According to HSE06, a neutral Au-on-Ca antisite in CaMg2Au2 [P4/mmm] (30-atom cell) (remark: doubtful: the cell's symmetry or starting geometry may have kept it from a lower structure) has a mean density of states in a window of roughly ±0.4 eV centred on EF of 0.357 states/eV per atom.
At the rSCAN level, In substituting for Hf in Hf2S [P63/mmc] (1 in 16) shows a mean density of states in a window of roughly ±0.4 eV centred on EF of 0.360 states/eV per atom.
According to r2SCAN+D3(BJ), monoclinic Ta2CrS5Se [Cm] has a mean density of states in a window of roughly ±0.4 eV centred on EF of 0.294 states/eV per atom, a spin polarisation near the Fermi level of -96.51 % and a maximum site-projected spin moment of 2.259 μ_B.
According to HSE12s, neutral interstitial selenium (Se_i) in trigonal magnesium scandium selenide (MgScSe2) [P-3m1] (36-atom simulation cell) has a mean density of states in a window of roughly ±0.4 eV centred on EF of 0.218 states/eV per atom.
According to PBEsol, a neutral cobalt vacancy (V_Co) (next to 4 Co and 8 Ni) in tetragonal intermetallic Co2Ni3Cu2 [I4mm] (35-atom simulation cell) has a mean density of states in a window of roughly ±0.4 eV centred on EF of 1.017 states/eV per atom, a spin polarisation near the Fermi level of -57.22 %, a net spin magnetic moment per cell of 23.51 μ_B and a maximum site-projected spin moment of 1.743 μ_B.
According to LDA, Ag substituting for V in D022 VAl3 [I4/mmm] (1 in 9) has a mean density of states in a window of roughly ±0.4 eV centred on EF of 0.377 states/eV per atom.
At the LDA level, a neutral interstitial nitrogen atom (N_i) in monoclinic V6C5 [C2/m] (33-atom simulation cell) shows a mean density of states in a window of roughly ±0.4 eV centred on EF of 0.526 states/eV per atom.
According to LDA, monoclinic intermetallic Au4Ag2Cd3 [C2/m] has a mean density of states in a window of roughly ±0.4 eV centred on EF of 0.272 states/eV per atom.
At the r2SCAN+SOC level, Sn substituting for Si in Ba2Pt5Si [I4mm] (1 in 4) shows a mean density of states in a window of roughly ±0.4 eV centred on EF of 0.377 states/eV per atom.
According to r²SCAN, a gallium-for-boron substitution (Ga_B) in orthorhombic iron nickel boride (FeNiB) [Pnma] (12.5% Ga substitution) has a mean density of states in a window of roughly ±0.4 eV centred on EF of 0.453 states/eV per atom, a spin polarisation near the Fermi level of -51.34 %, a net spin magnetic moment per cell of 21.27 μ_B and a maximum site-projected spin moment of 2.684 μ_B.
According to r²SCAN, neutral interstitial nitrogen (N_i) in orthorhombic titanium nitride (Ti4N) [Cmmm] (30-atom simulation cell) has a mean density of states in a window of roughly ±0.4 eV centred on EF of 0.724 states/eV per atom.
At the r²SCAN level, a nitrogen-for-carbon substitution (N_C) (next to 3 Hf and 3 Ta) in rhombohedral vanadium hafnium tantalum carbide (V2HfTa2C5) [R3m] (1 out of 20) shows a mean density of states in a window of roughly ±0.4 eV centred on EF of 0.377 states/eV per atom.
According to HSE12s, a copper-for-nickel substitution (Cu_Ni) in tetragonal intermetallic ScPd2Ni [P4/mmm] (12.5% Cu substitution) has a mean density of states in a window of roughly ±0.4 eV centred on EF of 0.245 states/eV per atom, a spin polarisation near the Fermi level of -29.25 % and a maximum site-projected spin moment of 1.250 μ_B.
At the PBEsol level, monoclinic ordered In0.5Ga2.5N2As [Cm] shows a mean density of states in a window of roughly ±0.4 eV centred on EF of 0.058 states/eV per atom.
According to r²SCAN, monoclinic intermetallic Sr3Mg3Ga8 [C2/m] has a mean density of states in a window of roughly ±0.4 eV centred on EF of 0.282 states/eV per atom.
According to HSE06, neutral antisite copper on the tellurium sublattice (Cu_Te) (next to 2 Co and 2 Cu) in rhombohedral cobalt copper telluride (Co3Cu3Te8) [R-3m] (28-atom simulation cell) has a mean density of states in a window of roughly ±0.4 eV centred on EF of 0.283 states/eV per atom.